[r2SCAN with spin–orbit coupling] LiYGa4 (P-6m2), r2SCAN structure: resistivity–mean free path product for transport along a, constant-λ approximation = 86.7 ×10⁻¹⁶ Ω m², c-axis ρ₀λ figure of merit in the constant-mean-free-path approximation = 113 ×10⁻¹⁶ Ω m², ρλ (constant λ, from direction-averaged σ) = 94.1 ×10⁻¹⁶ Ω m²
[GGA-PBEsol] theta-CuAl2 (I4/mcm) (remark: not checked against measurements): resistivity–mean free path product for transport along a, constant-λ approximation = 8.13 ×10⁻¹⁶ Ω m², c-axis ρ₀λ figure of merit in the constant-mean-free-path approximation = 6.58 ×10⁻¹⁶ Ω m², ρλ averaged over directions at constant λ = 7.54 ×10⁻¹⁶ Ω m²
[LAK] SrPdAs (P63/mmc), at the r2SCAN equilibrium geometry: resistivity–mean free path product for transport along a, constant-λ approximation = 12.6 ×10⁻¹⁶ Ω m², c-axis ρ₀λ figure of merit in the constant-mean-free-path approximation = 229 ×10⁻¹⁶ Ω m², ρλ (constant λ, from direction-averaged σ) = 18.4 ×10⁻¹⁶ Ω m²
[HSE] PtHg4 (Im-3m), at the r2SCAN equilibrium geometry: resistivity–mean free path product, constant-λ approximation = 36.4 ×10⁻¹⁶ Ω m²
[LAK] full-Heusler LiRhGa2 (remark: not checked against measurements): resistivity–mean free path product, constant-λ approximation = 8.26 ×10⁻¹⁶ Ω m²
[HSE] SrIrP (P213), at the r2SCAN equilibrium geometry: resistivity–mean free path product, constant-λ approximation = 38.2 ×10⁻¹⁶ Ω m²
[LAK] LiNi2P2 (I4/mmm), at the r2SCAN equilibrium geometry: resistivity–mean free path product for transport along a, constant-λ approximation = 11.0 ×10⁻¹⁶ Ω m², c-axis ρ₀λ figure of merit in the constant-mean-free-path approximation = 12.3 ×10⁻¹⁶ Ω m², ρλ (constant λ, from direction-averaged σ) = 11.4 ×10⁻¹⁶ Ω m²
[LAK] Pt2CuAl (P4/mmm), r2SCAN structure: resistivity–mean free path product for transport along a, constant-λ approximation = 23.6 ×10⁻¹⁶ Ω m², c-axis ρ₀λ figure of merit in the constant-mean-free-path approximation = 15.2 ×10⁻¹⁶ Ω m², ρλ (constant λ, from direction-averaged σ) = 19.9 ×10⁻¹⁶ Ω m²
[HSE] Pt3Ge2 (Cmcm), r²SCAN meta-GGA geometry, axes labelled b, c, a from longest to shortest: resistivity–mean free path product for transport along a, constant-λ approximation = 9.07 ×10⁻¹⁶ Ω m², ρ₀λ product along b (constant mean free path approximation) = 16.4 ×10⁻¹⁶ Ω m², c-axis ρ₀λ figure of merit in the constant-mean-free-path approximation = 16.7 ×10⁻¹⁶ Ω m², ρλ (constant λ, from direction-averaged σ) = 13.0 ×10⁻¹⁶ Ω m²
[LAK] La2Rh2Cd (P4/mbm), at the r2SCAN equilibrium geometry: resistivity–mean free path product for transport along a, constant-λ approximation = 29.1 ×10⁻¹⁶ Ω m², c-axis ρ₀λ figure of merit in the constant-mean-free-path approximation = 17.2 ×10⁻¹⁶ Ω m², ρλ (constant λ, from direction-averaged σ) = 23.7 ×10⁻¹⁶ Ω m²
[LAK] Ca3Ag2Al7 (R-3m), at the r2SCAN equilibrium geometry: resistivity–mean free path product for transport along a, constant-λ approximation = 13.4 ×10⁻¹⁶ Ω m², c-axis ρ₀λ figure of merit in the constant-mean-free-path approximation = 27.7 ×10⁻¹⁶ Ω m², ρλ (constant λ, from direction-averaged σ) = 16.2 ×10⁻¹⁶ Ω m²
[GGA-PBEsol] YCu4In (F-43m), at the r2SCAN equilibrium geometry (remark: its Fermi surface is small, so slight doping could change this greatly): resistivity–mean free path product, constant-λ approximation = 181 ×10⁻¹⁶ Ω m²
[r²SCAN] Au3Cd (Pm-3m), at the r2SCAN equilibrium geometry: resistivity–mean free path product, constant-λ approximation = 8.81 ×10⁻¹⁶ Ω m²
[GGA-PBEsol] Sr2Pt2Cd (Immm), r²SCAN geometry, a < b < c setting: resistivity–mean free path product for transport along a, constant-λ approximation = 13.3 ×10⁻¹⁶ Ω m², ρ₀λ product along b (constant mean free path approximation) = 14.5 ×10⁻¹⁶ Ω m², c-axis ρ₀λ figure of merit in the constant-mean-free-path approximation = 23.9 ×10⁻¹⁶ Ω m², ρλ (constant λ, from direction-averaged σ) = 16.2 ×10⁻¹⁶ Ω m²
[GGA-PBEsol] Sc3P2 (Pnma), r²SCAN meta-GGA geometry, axes labelled c, a, b from longest to shortest: resistivity–mean free path product for transport along a, constant-λ approximation = 45.7 ×10⁻¹⁶ Ω m², ρ₀λ product along b (constant mean free path approximation) = 17.2 ×10⁻¹⁶ Ω m², c-axis ρ₀λ figure of merit in the constant-mean-free-path approximation = 64.4 ×10⁻¹⁶ Ω m², ρλ (constant λ, from direction-averaged σ) = 31.4 ×10⁻¹⁶ Ω m²
[RPBE] HfBe2 (P6/mmm) (remark: not checked against measurements; the lattice has imaginary phonons at 295 K in one or more functionals): resistivity–mean free path product for transport along a, constant-λ approximation = 10.8 ×10⁻¹⁶ Ω m², c-axis ρ₀λ figure of merit in the constant-mean-free-path approximation = 7.13 ×10⁻¹⁶ Ω m², ρλ averaged over directions at constant λ = 9.23 ×10⁻¹⁶ Ω m²
[GGA-PBEsol] Ga (Cmce), r2SCAN structure, axes a < c < b: resistivity–mean free path product for transport along a, constant-λ approximation = 9.00 ×10⁻¹⁶ Ω m², ρ₀λ product along b (constant mean free path approximation) = 47.9 ×10⁻¹⁶ Ω m², c-axis ρ₀λ figure of merit in the constant-mean-free-path approximation = 23.1 ×10⁻¹⁶ Ω m², ρλ (constant λ, from direction-averaged σ) = 17.1 ×10⁻¹⁶ Ω m²
[r²SCAN] PtCd (P4/mmm) (remark: not checked against measurements): resistivity–mean free path product for transport along a, constant-λ approximation = 12.6 ×10⁻¹⁶ Ω m², c-axis ρ₀λ figure of merit in the constant-mean-free-path approximation = 9.33 ×10⁻¹⁶ Ω m², ρλ averaged over directions at constant λ = 11.3 ×10⁻¹⁶ Ω m²
[r2SCAN with spin–orbit coupling] ScRu6P4 (P-6m2), at the r2SCAN equilibrium geometry: resistivity–mean free path product for transport along a, constant-λ approximation = 45.9 ×10⁻¹⁶ Ω m², c-axis ρ₀λ figure of merit in the constant-mean-free-path approximation = 9.70 ×10⁻¹⁶ Ω m², ρλ (constant λ, from direction-averaged σ) = 20.5 ×10⁻¹⁶ Ω m²
[r2SCAN with spin–orbit coupling] YAlSi (Cmcm), r2SCAN structure, axes a < c < b: resistivity–mean free path product for transport along a, constant-λ approximation = 13.3 ×10⁻¹⁶ Ω m², ρ₀λ product along b (constant mean free path approximation) = 34.4 ×10⁻¹⁶ Ω m², c-axis ρ₀λ figure of merit in the constant-mean-free-path approximation = 20.4 ×10⁻¹⁶ Ω m², ρλ (constant λ, from direction-averaged σ) = 19.5 ×10⁻¹⁶ Ω m²
[RPBE] AlB2-type MgB2 (P6/mmm) (remark: not checked against measurements): resistivity–mean free path product for transport along a, constant-λ approximation = 8.64 ×10⁻¹⁶ Ω m², c-axis ρ₀λ figure of merit in the constant-mean-free-path approximation = 11.1 ×10⁻¹⁶ Ω m², ρλ averaged over directions at constant λ = 9.34 ×10⁻¹⁶ Ω m²
[r²SCAN] D011 Al3Ni (remark: not checked against measurements): resistivity–mean free path product for transport along a, constant-λ approximation = 18.2 ×10⁻¹⁶ Ω m², ρ₀λ product along b (constant mean free path approximation) = 12.5 ×10⁻¹⁶ Ω m², c-axis ρ₀λ figure of merit in the constant-mean-free-path approximation = 16.1 ×10⁻¹⁶ Ω m², ρλ averaged over directions at constant λ = 15.2 ×10⁻¹⁶ Ω m²
[LAK] HfRuSi (P-62m), at the r2SCAN equilibrium geometry: resistivity–mean free path product for transport along a, constant-λ approximation = 46.8 ×10⁻¹⁶ Ω m², c-axis ρ₀λ figure of merit in the constant-mean-free-path approximation = 6.58 ×10⁻¹⁶ Ω m², ρλ (constant λ, from direction-averaged σ) = 15.4 ×10⁻¹⁶ Ω m²
[LAK] fluorite-type LaH2, at the r2SCAN equilibrium geometry: resistivity–mean free path product, constant-λ approximation = 17.4 ×10⁻¹⁶ Ω m²
[r2SCAN with spin–orbit coupling] Mo6SbS8 (R-3), at the r2SCAN equilibrium geometry: resistivity–mean free path product for transport along a, constant-λ approximation = 69.1 ×10⁻¹⁶ Ω m², c-axis ρ₀λ figure of merit in the constant-mean-free-path approximation = 26.8 ×10⁻¹⁶ Ω m², ρλ (constant λ, from direction-averaged σ) = 45.2 ×10⁻¹⁶ Ω m²
[r²SCAN] Lu5Tl3 (P63/mcm), at the r2SCAN equilibrium geometry: resistivity–mean free path product for transport along a, constant-λ approximation = 29.3 ×10⁻¹⁶ Ω m², c-axis ρ₀λ figure of merit in the constant-mean-free-path approximation = 28.1 ×10⁻¹⁶ Ω m², ρλ (constant λ, from direction-averaged σ) = 28.8 ×10⁻¹⁶ Ω m²
[r²SCAN] Y3PbC (Pm-3m), at the r2SCAN equilibrium geometry: resistivity–mean free path product, constant-λ approximation = 21.9 ×10⁻¹⁶ Ω m²
[LAK] AuCu3-type YIn3, at the r2SCAN equilibrium geometry: resistivity–mean free path product, constant-λ approximation = 11.7 ×10⁻¹⁶ Ω m²
[HSE] Cu2HfIn (Fm-3m) (remark: not checked against measurements): resistivity–mean free path product, constant-λ approximation = 12.7 ×10⁻¹⁶ Ω m²
[HSE] NbIr (Pmma), r2SCAN structure, axes b < c < a: resistivity–mean free path product for transport along a, constant-λ approximation = 11.3 ×10⁻¹⁶ Ω m², ρ₀λ product along b (constant mean free path approximation) = 6.68 ×10⁻¹⁶ Ω m², c-axis ρ₀λ figure of merit in the constant-mean-free-path approximation = 9.03 ×10⁻¹⁶ Ω m², ρλ (constant λ, from direction-averaged σ) = 8.60 ×10⁻¹⁶ Ω m²
[r2SCAN with spin–orbit coupling] LuPb3 (Pm-3m), at the r2SCAN equilibrium geometry: resistivity–mean free path product, constant-λ approximation = 14.1 ×10⁻¹⁶ Ω m²
[LAK] MoAl4 (Cm), r2SCAN structure, axes c < a < b: ρλ (constant λ, from direction-averaged σ) = 35.4 ×10⁻¹⁶ Ω m²